EAM (force field) gives ZrPd5 (space group F-43m) an average volume per atom of 16.5 A^3/atom.